First-principles data

Q: What does DFT (PBEsol) give for a copper dopant on a molybdenum site in La₂MoO₆ (I4₁/acd) (1 of 4 replaced)?
A: The ΔE_sub is 11.33 eV.

Q: What does r2SCAN meta-GGA give for a cadmium dopant on a nickel site in Fe₂PtNiN (P4/mmm) (1 of 6 replaced)?
A: The density of states within about 0.4 eV of the Fermi energy is 0.577 states/eV per atom, the spin polarization P close to the Fermi level is -64.06 %, the total magnetic moment per cell is 38.55 μ_B and the largest atomic spin magnetic moment is 2.917 μ_B.

Q: What does r2SCAN meta-GGA give for Ta₂NbAl₂ (P4/mbm)?
A: The a is 6.962 Å, the unit cell dimension c is 3.487 Å, the density ρ is 9.999 g/cm3, the average nearest-neighbor distance ⟨dNN⟩ is 2.593 Å and the minimum distance between any two atoms is 2.476 Å.

Q: What does r2SCAN meta-GGA give for Na3Li2RuO4 (C2)?
A: The formation energy is -1.57 eV atom⁻¹.